First-principles data

SiC (P6$_3$mc), thallium substituting for silicon at a double Shockley-type stacking fault on (0001), (6,2) in Zhdanov notation,, 4H, Zhdanov symbol read toward the Si-face, q = -1, referenced to its hexagonal site in bulk on the low-energy side of the polar stacking fault
functional: r²SCAN (VASP)
remark: not checked against measurements; uncertain by about 0.01 eV from the potential step across the fault
relative energy of the site in a cubic-stacked layer 0.9 Å from the fault centre towards the anion-terminated face: 0.210 eV
site energy at 1.6 Å from the fault center toward the cation face (cubic stacking): 0.142 eV
relative energy of the site in a cubic-stacked layer 3.5 Å from the fault centre towards the anion-terminated face: 0.277 eV
site energy at 4.1 Å from the fault center toward the cation face (cubic stacking): 0.076 eV
site energy at 14.2 Å from the fault center toward the cation face (cubic stacking): 0.087 eV

Si (Fd-3m), substitutional As on the Si site at the (111) intrinsic stacking fault, q = 0, incl. its charge carrier as under heavy doping, this site minus the bulk site
functional: PBEsol on rescaled r²SCAN geometries (VASP)
remark: not checked against measurements; may be wrong, to judge by measurements
E$_{seg}$ (hexagonal stacking, 0.4 Å from the fault midplane): -0.039 eV
E$_{seg}$ (hexagonal stacking, 2.8 Å from the fault midplane): 0.003 eV

GaAs (F-43m), Na interstitial at the (111) CTB, rotational twin, net charge +1, vs. its bulk ground-state site on whichever side of the polar twin plane is lower in energy
functional: PBEsol on rescaled r²SCAN geometries (VASP)
remark: not checked against measurements; uncertain by about 0.005 eV from the potential step across the fault
site energy at 0.1 Å from the fault center toward the anion face, next to 3 As and 3 Ga: -0.418 eV